First-principles data

tetragonal Sr3BaSb2O (space group I4mm, No. 107) by GGA-PBEsol -> direction-averaged hole mass mh (harmonic mean) 0.219 mₑ, Voigt–Reuss–Hill shear modulus 25.91 GPa, VRH-averaged elastic modulus E 64.06 GPa, single-crystal elastic constant C11 84.61 GPa, single-crystal elastic constant C12 24.80 GPa, single-crystal elastic constant C13 22.56 GPa
trigonal Bi2Ca2Ba (space group P-3m1, No. 164) by r²SCAN -> direction-averaged hole mass mh (harmonic mean) 0.415 mₑ, Voigt–Reuss–Hill shear modulus 17.18 GPa, VRH-averaged elastic modulus E 43.08 GPa, single-crystal elastic constant C11 52.09 GPa, single-crystal elastic constant C12 22.51 GPa
trigonal ordered ZnS0.25Se0.25Te0.5 (space group P3m1, No. 156) by PBEsol+D3(BJ) -> direction-averaged hole mass mh (harmonic mean) 0.262 mₑ, Voigt–Reuss–Hill shear modulus 23.63 GPa, VRH-averaged elastic modulus E 63.73 GPa, single-crystal elastic constant C11 100.1 GPa, single-crystal elastic constant C12 53.66 GPa
triclinic AlRbCl6 (space group P1, No. 1) by vdW-DF3-opt1 (remark: doubtful) -> direction-averaged hole mass mh (harmonic mean) 3.685 mₑ
monoclinic ordered CaAl0.5Ga1.5Te4 (space group Pm, No. 6) by r²SCAN -> direction-averaged hole mass mh (harmonic mean) 0.459 mₑ, max. Γ phonon freq. (computed cell) 330.2 1/cm, enthalpy of mixing ΔH_mix from the Cccm end members CaAl2Te4 and CaGa2Te4 0.649 meV/atom
tetragonal scandium tantalate (space group I-4m2, No. 119) by SCAN+rVV10 -> direction-averaged hole mass mh (harmonic mean) 1.815 mₑ
BeZnBr4 (space group I222) by rVV10 (remark: doubtful) -> direction-averaged hole mass mh (harmonic mean) 0.836 mₑ
monoclinic Li2SiTe3 (space group Cc, No. 9) by GGA-PBEsol -> direction-averaged hole mass mh (harmonic mean) 0.456 mₑ, Voigt–Reuss–Hill shear modulus 7.32 GPa, VRH-averaged elastic modulus E 19.73 GPa, Voigt-Reuss-Hill Poisson ratio ν_VRH 0.348, polycrystalline P-wave velocity 2.768 km/s
Be4IrAl (space group F-43m) by LDA (VWN) -> direction-averaged hole mass mh (harmonic mean) 0.291 mₑ
monoclinic PoTe3Se8 (space group C2, No. 5) by HSE06+D3(BJ) -> direction-averaged hole mass mh (harmonic mean) 0.227 mₑ, max. Γ phonon freq. (computed cell) 220.5 1/cm, enthalpy of mixing ΔH_mix from the C2 end members TeSe2 and PoSe2 3.591 meV/atom
rhombohedral Sr2CsO6I (space group R-3, No. 148) by GGA-PBEsol (remark: doubtful) -> direction-averaged hole mass mh (harmonic mean) 3.165 mₑ
monoclinic ordered Al0.5In1.5SSe2 (space group Cm, No. 8) by GGA-PBEsol (remark: doubtful) -> direction-averaged hole mass mh (harmonic mean) 0.437 mₑ
triclinic BiHgNaBr3Cl3 (space group P1, No. 1) by r2SCAN+D4 -> direction-averaged hole mass mh (harmonic mean) 2.037 mₑ
rhombohedral Hf3S5Se (space group R3, No. 146) by rVV10 -> direction-averaged hole mass mh (harmonic mean) 0.670 mₑ, Voigt–Reuss–Hill shear modulus 24.78 GPa, VRH-averaged elastic modulus E 61.19 GPa, single-crystal elastic constant C11 133.0 GPa, single-crystal elastic constant C12 26.35 GPa
tetragonal CuScOTe (space group P4/nmm, No. 129) by GGA-PBEsol -> direction-averaged hole mass mh (harmonic mean) 0.402 mₑ, Voigt–Reuss–Hill shear modulus 39.35 GPa, VRH-averaged elastic modulus E 103.2 GPa, single-crystal elastic constant C11 181.6 GPa, single-crystal elastic constant C12 55.69 GPa
monoclinic ordered Cd0.5Hg0.25Zn0.25S0.75Se0.25 (space group Pm, No. 6) by mBJ -> direction-averaged hole mass mh (harmonic mean) 0.526 mₑ
orthorhombic ordered HfSi0.5Ge0.5O4 (space group C222, No. 21) by PBEsol+U (remark: doubtful) -> direction-averaged hole mass mh (harmonic mean) 5.896 mₑ
triclinic AlPOTe3 (space group P1, No. 1) by GGA-PBEsol -> direction-averaged hole mass mh (harmonic mean) 0.648 mₑ, Voigt–Reuss–Hill shear modulus 11.42 GPa, VRH-averaged elastic modulus E 28.48 GPa, max. Γ phonon freq. (computed cell) 886.8 1/cm, Voigt-Reuss-Hill Poisson ratio ν_VRH 0.246, polycrystalline P-wave velocity 2.747 km/s
Al5P4As (space group I-4) by HLE16 -> direction-averaged hole mass mh (harmonic mean) 0.392 mₑ
orthorhombic Y4Se3O4 (space group Amm2, No. 38) by GGA-PBEsol -> direction-averaged hole mass mh (harmonic mean) 0.188 mₑ
Cs2NaIrCl6 (space group P-3m1) by GGA-PBEsol -> direction-averaged hole mass mh (harmonic mean) 3.167 mₑ, Voigt–Reuss–Hill shear modulus 6.21 GPa, VRH-averaged elastic modulus E 15.09 GPa, single-crystal elastic constant C11 23.13 GPa, single-crystal elastic constant C12 6.69 GPa
Ca5AsP7 (space group Cm) by r²SCAN -> direction-averaged hole mass mh (harmonic mean) 0.660 mₑ, max. Γ phonon freq. (computed cell) 464.0 1/cm, enthalpy of mixing ΔH_mix from the C2/m end members Ca5P8 and Ca5As8 -2.397 meV/atom
rhombohedral ordered Mg0.5Hg0.5O (space group R-3m, No. 166) by SG4 -> direction-averaged hole mass mh (harmonic mean) 1.310 mₑ, Voigt–Reuss–Hill shear modulus 25.33 GPa, VRH-averaged elastic modulus E 70.25 GPa, single-crystal elastic constant C11 145.1 GPa, single-crystal elastic constant C12 48.04 GPa
tetragonal ordered Cs0.5Na0.5MgAs (space group P4mm, No. 99) by WC -> direction-averaged hole mass mh (harmonic mean) 0.576 mₑ
Rb2LaYTe4 (space group P2/m) by r2SCAN+D3(BJ)-ATM -> direction-averaged hole mass mh (harmonic mean) 0.442 mₑ
trigonal tribarium diantimonide (space group P-3m1, No. 164) by LAK -> direction-averaged hole mass mh (harmonic mean) 0.321 mₑ
orthorhombic ordered Sr0.5Ca0.5SnO3 (space group Amm2, No. 38) by GGA-PBEsol (remark: doubtful) -> direction-averaged hole mass mh (harmonic mean) 1.100 mₑ
Cd3HgS2Se2 (space group Pmm2) by mBEEF -> direction-averaged hole mass mh (harmonic mean) 0.248 mₑ
tetragonal CuScTe2 (space group P-421m, No. 113) by r²SCAN -> direction-averaged hole mass mh (harmonic mean) 0.269 mₑ
tetragonal Zn4BeTe5 (space group I-4m2, No. 119) by r²SCAN -> direction-averaged hole mass mh (harmonic mean) 0.268 mₑ
KN3 (space group R-3m) by rMS-RPBEl -> direction-averaged hole mass mh (harmonic mean) 2.900 mₑ
K5AuO2Te (space group P4/mmm) by mBJ (remark: doubtful) -> direction-averaged hole mass mh (harmonic mean) 3.617 mₑ